Calculated properties

Formula & Space group & Theory & Mean Bader atomic volume of magnesium [Å³] & Mean Bader atomic volume of gallium [Å³] & Mean Bader atomic volume of aluminum [Å³] \\
\hline
orthorhombic Mg₅GaAl₂ & Cmcm & r²SCAN & 9.9 & 30.4 & 39.7 \\